Computed values

With DFT (r2SCAN), we obtain for rhombohedral SrPb<sub>2</sub>Br<sub>6</sub> (space group R-3m) (in the unit cell of CaPb<sub>2</sub>Br<sub>6</sub>) a calculated smallest direct gap of 3.058 eV.
With DFT (r2SCAN), we obtain for zincblende MgSe (-1.5% (001) biaxial strain) a median energy of the optical transitions of 6.893 eV, an energy relative to the unstrained cell of 1.921 meV/atom and a mean in-plane stress, positive in tension of -0.767 GPa.
Calculations on orthorhombic BaSrIrO<sub>4</sub> (space group Cmmm) with DFT-PBEsol yield an energy relative to the Cmcm order of -7.367 meV/atom.
Calculations on MgTiZnGa (space group Pmmm) with PET-OMat-S (machine-learned potential) yield a shear modulus (Hill average) of 56.94 GPa, a Young's modulus (Hill average) of 139.2 GPa, a Poisson's ratio (Hill average) of 0.222, a longitudinal speed of sound in a polycrystal of 5.514 km/s, a transverse speed of sound in a polycrystal of 3.296 km/s and an elastic Debye temperature of 427.3 K.